Calculations on Rb3CuSi4 (Pmmn) with r2SCAN shifted to the HSE06 gap yield a n (E ∥ a, λ = 589 nm) of 3.04, a refractive index along the b axis at 589 nm of 2.93 and a refractive index along the c axis at 589 nm of 4.29.
Calculations on Rb2PdI3Br (Amm2) with r2SCAN+rVV10 shifted to the HSE06 gap yield a n (E ∥ a, λ = 589 nm) of 1.74, a refractive index along the b axis at 589 nm of 2.24 and a refractive index along the c axis at 589 nm of 2.17.
With r2SCAN+rVV10 shifted to the HSE06 gap, we obtain for Sn3O4 (P21/c) an index of refraction at 19° to the a-axis for a wavelength of 589 nm of 2.40, a n (λ = 589 nm, E at 15° to c) of 2.59 and a refractive index along the b axis at 589 nm of 2.60.
With r2SCAN+rVV10 shifted to the HSE06 gap, we obtain for KLiGeCl4 (P21/m) a RI at 589 nm (close to the ab-plane normal) of 1.81, a refractive index along the b axis at 589 nm of 1.84 and an index of refraction at 8° to the a-axis for a wavelength of 589 nm of 1.92.
Calculations on BaRu2O6 (Pbam) with r2SCAN shifted to the HSE06 gap yield a n (E ∥ a, λ = 589 nm) of 3.58, a refractive index along the b axis at 589 nm of 3.45 and a refractive index along the c axis at 589 nm of 4.75.
Calculations on RbAs2S4 (P-1) with r2SCAN+rVV10 shifted to the HSE06 gap yield an index of refraction at 29° to the b-axis for a wavelength of 589 nm of 2.44, an index of refraction at 42° to the a-axis for a wavelength of 589 nm of 3.09 and a n (λ = 589 nm, E at 32° to c) of 3.23.
Calculations on C8H11FN6O7 (Cc) with r2SCAN+rVV10 shifted to the HSE06 gap yield an index of refraction at 21° to the a-axis for a wavelength of 589 nm of 1.47, a n (λ = 589 nm, E at 42° to c) of 1.96 and a refractive index along the b axis at 589 nm of 1.97.
With r2SCAN shifted to the HSE06 gap + spin-orbit coupling, we obtain for Li2PbThBr8 (P-1) an index of refraction at 30° to the b-axis for a wavelength of 589 nm of 1.92, a n (λ = 589 nm, E at 31° to c) of 2.01 and an index of refraction at 47° to the a-axis for a wavelength of 589 nm of 2.03.
Calculations on Li4PbCoO6 (C2) with r2SCAN+U shifted to the HSE06 gap yield a RI (λ = 589 nm, ⊥ ab plane) of 2.29, a n (E ∥ a, λ = 589 nm) of 2.44 and a refractive index along the b axis at 589 nm of 2.47.
Calculations on C11H14N2O3 (P1) with r2SCAN+rVV10 shifted to the HSE06 gap yield a n (λ = 589 nm, E at 28° to c) of 1.68, an index of refraction at 40° to the a-axis for a wavelength of 589 nm of 1.94 and an index of refraction at 38° to the b-axis for a wavelength of 589 nm of 1.97.
Calculations on Sr2IrO5 (Pnma) with r2SCAN shifted to the HSE06 gap yield a n (E ∥ a, λ = 589 nm) of 3.14, a refractive index along the b axis at 589 nm of 3.02 and a refractive index along the c axis at 589 nm of 2.87.
With r2SCAN+rVV10 shifted to the HSE06 gap, we obtain for AgHg2AlSe4 (I-42m) an ordinary refractive index at 589 nm of 3.02 and a refractive index along the c axis at 589 nm of 3.00.
With r2SCAN+rVV10 shifted to the HSE06 gap, we obtain for HgCdBr3 (C2/m) a n (λ = 589 nm, E at 24° to c) of 2.10, a refractive index along the b axis at 589 nm of 2.14 and an index of refraction at 17° to the a-axis for a wavelength of 589 nm of 2.57.
With r2SCAN shifted to the HSE06 gap + spin-orbit coupling, we obtain for NaSr2BiS4 (Imma) a n (E ∥ a, λ = 589 nm) of 2.94, a refractive index along the b axis at 589 nm of 2.79 and a refractive index along the c axis at 589 nm of 3.12.
With r2SCAN shifted to the HSE06 gap, we obtain for RbMnOsO6 (P312) an ordinary refractive index at 589 nm of 2.69 and a refractive index along the c axis at 589 nm of 2.18.
With r2SCAN+rVV10 shifted to the HSE06 gap, we obtain for C10H14CoN4O8 (P-1) an index of refraction at 36° to the b-axis for a wavelength of 589 nm of 1.49, an index of refraction at 39° to the a-axis for a wavelength of 589 nm of 1.81 and a n (λ = 589 nm, E at 53° to c) of 1.92.